First-principles data

crystal, symmetry, theory, mean atomic volume [A^3/atom]
La₇Sc, "P6̄m2, #187", PET-OMat-S (machine-learned potential), 36
Si₇C, "Cm, #8", PBEsol, 18